Compound, Space group, System, Method, Remark, Result
Sc single atom + V_S(top) in free-standing 1H-WS2 monolayer, -, -, RPBE on r2SCAN+rVV10 geometries, the same calculation in r2SCAN+rVV10 missed its lab check, "maximum binding energy over all sites, relative to the free atom (positive = bound) 4.03 eV; transition-state energy for penetration relative to the free atom 2.56 eV; relative energy of the deepest site (zero: adatom on pristine sheet) -2.85 eV; ΔE_TS for passing through the sheet (ref. adatom on pristine sheet) 3.74 eV"
zinc-blende GaAs, F-43m, "N on As's site, in its lowest form at each charge", DFT-r2SCAN, -, "one third of the trace of the isotropic elastic dipole tensor, Tr(P)/3, in the 0 charge state (positive if the defect expands the lattice) -13.2 eV"
dissociative ionization of gaseous CF3CHFCHF2 into CHF2CHCF3 + F⁺ + 2 e⁻ by electron impact, -, "parent molecule: 1,1,1,2,3,3-hexafluoropropane", ωB97M-V//ωB97X-D3(BJ), -, 0 K thermochemical threshold energy 22.13 eV
"tin-doped HfO2, monoclinic P21/c polymorph, 3.12% cation-site doping", -, "stress-free, one quasi-random Hf31SnO64 cell", DFT-PBEsol, -, "⟨ε^S⟩, static relative permittivity 18.2; ε_min^S (static, smallest principal value) 14.9; middle principal static relative permittivity at fixed strain 18.8; maximum principal static dielectric constant, strain-clamped 20.8"